Q: What does Boltzmann equation in r²SCAN give for Rb5AlO4 (P21/c) (temperature: 100)?
A: The isotropic average of the lattice thermal conductivity tensor at 100 K (Boltzmann transport, r2SCAN meta-GGA) is 1.17 W/mK, the smallest principal value of the lattice thermal conductivity tensor at 100 K from the Boltzmann transport equation with r²SCAN is 1.11 W/mK, the ratio of largest to smallest principal lattice thermal conductivity at 100 K from the phonon Boltzmann equation at the r²SCAN level is 1.11, the average relative linewidth ⟨Γ/ω⟩ at 100 K from the r2SCAN phonon Boltzmann equation is 1.63 % and the fraction of the phonon thermal conductivity carried by interband tunneling at 100 K (r2SCAN BTE) is 12.71 %.